First-principles data

shorted ZrO2-based FeCAP (Pca21 phase, (111) orientation) with Cu(111) electrodes, 6 cation planes thick, fcc Cu strained to fit the film, abrupt single-domain model, polarization counted from cubic fluorite, at the interface that the polarization points toward
functional: r²SCAN+rVV10
remark: not checked against measurements; the electrode is strained by up to 5.3%
interfacial O–Cu contact density (O in the film, Cu in the electrode): 6.6 per nm²
shortest distance from a film oxygen atom to an electrode copper atom: 2.00 Å
mean contact distance d(O_film–Cu_electrode): 2.09 Å
interfacial Zr–Cu contact density (Zr in the film, Cu in the electrode): 32.8 per nm²
shortest distance from a film zirconium atom to an electrode copper atom: 2.89 Å
mean contact distance d(Zr_film–Cu_electrode): 3.26 Å

ferroelectric o-phase (Pca21) Hf0.5Zr0.5O2 (001) layer between two grounded Cu (111) contacts, 8 cation planes thick, ordered alloy, fcc Cu strained to fit the film, abrupt single-domain model, polarization counted from cubic fluorite, at the interface that the polarization points away from
functional: r²SCAN+rVV10
remark: not checked against measurements
interfacial O–Cu contact density (O in the film, Cu in the electrode): 17.7 per nm²
shortest distance from a film oxygen atom to an electrode copper atom: 1.96 Å
mean contact distance d(O_film–Cu_electrode): 2.08 Å
interfacial Zr–Cu contact density (Zr in the film, Cu in the electrode): 13.9 per nm²
shortest distance from a film zirconium atom to an electrode copper atom: 2.94 Å
mean contact distance d(Zr_film–Cu_electrode): 3.35 Å